First-principles data

Crystal	Case	Functional	Remark	C 1s core-level binding energy (CLBE, from the surface's pre-adsorption vacuum level, aligned to one measured peak) [eV]
amorphous HfO$_2$ bearing 6.7 OH groups per square nanometer	C atom (in C9H17N2Zr; bonded to 3 H and N; C-N 1.47 Å) of the adsorbed product of the step O-H* + ZrCp(NMe2)3 → O-Zr(C5H5)(NMe2)2* + HNMe2, adsorbate coverage of 0.84 per nm²	HSE06 ΔSCF on r2SCAN+rVV10 geometries	its lab check passed, but had no case like this; one small patch, and a learned potential made the glass; the product may have lower forms	290.13
α-cristobalite SiO$_2$(101) surface with 4.9 single silanol groups per nm²	C atom (in C6H16HfN2O; bonded to 2 H, N and C; one of 2 alike) of the adsorbed product of the step O-Hf(NEtMe)3* + O → O-HfO(NEtMe)2* + NEtMe (earlier: Hf(NEtMe)4 binds at O-H and loses NEtMe as HNEtMe), adsorbate coverage of 0.61 per nm²	HSE06 ΔSCF on r2SCAN+rVV10 geometries	its lab check passed, but had no case like this; the product may have lower forms	291.38